Calculations on GeTeSe in P21/m with r²SCAN+rVV10 yield a Ge-4s N(EF) per eV per Ge atom of 0.008, a Ge-4p N(EF) per eV per Ge atom of 0.014, a Te-5s N(EF) per eV per Te atom of 0.002, a Te-5p N(EF) per eV per Te atom of 0.038 and a Se-4p N(EF) per eV per Se atom of 0.018.
With DFT (r2SCAN), we obtain for Ca4HgSn2 in R-3m, #166 a Ca-3d N(EF) per eV per Ca atom of 0.025, a Hg-5d N(EF) per eV per Hg atom of 0.00, a Sn-5s N(EF) per eV per Sn atom of 0.00 and a Sn-5p N(EF) per eV per Sn atom of 0.004.